Crystal, Space group, Method, Remark, Mixing energy relative to Nb₃WO₆ and Ta₃WO₆ in the R3 structure [meV atom⁻¹]
TaNb2WO6, R3, HSE, doubtful: the cell and its end members may not have kept one structure, -4.103